Co3Pt5 (P4/mmm), Pd(Pt) (site 3 of 3), doped with 5% palladium / GGA-PBEsol / density of states N(E) averaged over approximately E_F ± 0.4 eV: 1.089 states/eV per atom / DOS spin polarization near E_F: -46.08 % / net magnetic moment of the simulation cell (spin only): 29.82 μB / maximum atom-resolved spin moment: 1.978 μB